[LDA] cubic double perovskite strontium aluminum tantalate, Ir dopant on a Ta site, 1 in 4: M_tot per cell = 2 μ_B, maximum site-projected spin moment = 1.025 μ_B
[OFR2] La₄CoCl₅ (space group C2/m, monoclinic) (remark: doubtful: it includes the strain energy of another functional's geometry): E_f = -1.8 eV atom⁻¹
[OFR2] HfZrAuAg (space group P4mm, tetragonal), neutral Hf monovacancy, 32-atom cell: density of states N(E) averaged over approximately EF ± 0.4 eV = 0.602 states/eV per atom
[r²SCAN] lanthanum aluminum oxide (LaAlO₃) (space group C2/c, monoclinic), (010) surface, 9.8 Å film: electron affinity (EA) = 2.1 eV
[GGA-PBEsol] ScAgP₂O₇ (space group C2, monoclinic): length of lattice vector a = 6.799 Å, b-axis length = 8.500 Å, lattice parameter c = 4.674 Å
[BLYP] Fe7Ni3, (100) film, about 13 Å thick ({110} on the underlying cubic axes), with Mn for the outermost Fe: net magnetization = 2.1 μB/atom
[GGA-PBEsol] hexagonal Ni₃In, (0001) surface, 4.2 Å film: net magnetization = 0.3 μB/atom
[r²SCAN] Cu₂CoBr₄ (space group I4̄2m, tetragonal): E_f = -0.6 eV atom⁻¹
[r2SCAN+rVV10] LiCd₂AlSe₄ (space group I4̄, tetragonal), Ni dopant on an Al site, 1 in 5: substitution energy = 3.1 eV
[r2SCAN+SOC] Zr₂BiAs (space group P6₃/mmc, hexagonal), Mg dopant on a Bi site, 1 in 8: density of states N(E) averaged over approximately EF ± 0.4 eV = 0.436 states/eV per atom
[HSE] β-calcium tetraborate, Mg dopant on a Ca site, 1 in 4: length of lattice vector a = 10.61 Å, b-axis length = 4.363 Å, lattice parameter c = 4.184 Å, doped-site bond distance d_avg, averaged over the 5 nearest neighbours = 2.244 Å, atomic volume change ΔΩ/Ω0 = -0.131 %
[r²SCAN] WVO4 (space group Pmn21), (100) surface, 5.6 Å film: maximum site-projected spin moment = 1.511 μ_B
[HSE] SnGe₂ (space group Cm, monoclinic), Sb dopant on a Sn site (next to 1 Ge and 3 Sn), 1 in 12: density of states N(E) averaged over approximately EF ± 0.4 eV = 0.172 states/eV per atom
[r²SCAN] SnSi₆CGe₆ (space group P1, triclinic): length of lattice vector a = 3.849 Å, b-axis length = 8.574 Å, lattice parameter c = 9.472 Å
[HSE] Hf₂CN₄ (space group P3̄m1, trigonal), (112̄0) surface, 8.8 Å film: electron affinity (EA) = 2.6 eV
[LDA] hexagonal nickel sulphide, (101̄0) surface, 5.9 Å film: density of states N(E) averaged over approximately EF ± 0.2 eV = 0.614 states/eV per atom
[HSE] PbCd₂STe₂ (space group P3m1, trigonal), (112̄0) surface, 4.7 Å film: computed direct gap Eg,dir = 2.881 eV
[GGA-PBEsol] LuGe₂TaO₈ (space group I4̄, tetragonal), neutral Ge monovacancy (site 1 of 2), 24-atom cell, from the pure elements: energy of formation = 10.3 eV
[r²SCAN] CaCu₄Zn₂, (101) film, about 8 Å thick (on the ordered crystal's own axes), with Ag for the outermost Cu: work function = 4.3 eV
[MACE-MPA-0 (machine-learned potential)] tetragonal SrTiO3 (space group I4/mcm): E_f = -3.3 eV atom⁻¹; vs measured: SrTiO3 (Pm-3m): formation enthalpy = -400.9 kcal/mol (298 K)
[GGA-PBEsol] Hf₆GaSb₂ (space group P6̄2m, hexagonal), (101̄0) surface, 19.4 Å film: density of states N(E) averaged over approximately EF ± 0.2 eV = 0.719 states/eV per atom
[GGA-PBEsol] SrMg₅Se₆ (space group C2/m, monoclinic) (remark: doubtful): effective mass of electrons = 0.15 m₀
[r2SCAN+SOC] Pd₂AuBi (space group Fm3̄m, cubic), (110) surface, 7.0 Å film: density of states N(E) averaged over approximately EF ± 0.2 eV = 0.411 states/eV per atom
[r2SCAN+SOC] Y₅Sb₃ (space group P6₃/mcm, hexagonal), As dopant on a Sb site, 1 in 12 (remark: doubtful: it includes the strain energy of another functional's geometry): substitution energy = -0.3 eV